DFT results

- Cl_Ni substitution at the CSL Σ5 (210)[001] symmetric tilt boundary in CaF2-structured NiSi₂, one solute per 1.30 nm² of GB, occupying the most loosely packed Ni site: DFT-r2SCAN (remark: not checked against measurements; the solute relaxes over 1 Å off that site) segregation energy from a substitutional site in bulk NiSi2 (negative if bound) -3.58 eV